Simulation summary

ZrCu2Sn in P6_3/mmc, -1.2% equibiaxial strain in (0001) | DFT (r2SCAN) | density of states within about 0.2 eV of the Fermi level 0.173 states/eV per atom | energy relative to the unstrained cell 4.472 meV/atom | mean in-plane stress, positive in tension -3.374 GPa
YNiIn in P-62m, +3% biaxial strain in (10-10), no Poisson relaxation | DFT (PBEsol) | density of states within about 0.2 eV of the Fermi level 0.832 states/eV per atom | mean in-plane stress, positive in tension 5.479 GPa
rocksalt yttrium nitride, +1.6% biaxial strain in (110), no Poisson relaxation | MACE-MPA-0+D3(BJ) (machine-learned potential) | energy relative to the unstrained cell 9.253 meV/atom | mean in-plane stress, positive in tension 6.175 GPa
HgHfN2 in P3m1 | hybrid DFT (HSE06) (remark: doubtful: two programs disagree under PBEsol) | energy of formation -0.52 eV per atom
SrCdTi2N4 in P4mm | DFT (PBEsol) | lowest optical phonon at the zone centre (negative if imaginary) -102.0 cm⁻¹
Hf2Sn3S2Se8 in P3m1, +3% equibiaxial strain in (0001) | PET-MAD-S 1.6+D3(BJ) (machine-learned potential) | volume 26.1 Å³ per atom
Ga2Al2N3P in Cm | DFT (PBEsol) | volume 13.0 Å³ per atom
Ru3Ni2Al5 in P2/m, +0.75% equibiaxial strain in (001) | DFT (PBEsol) | volume 12.8 Å³ per atom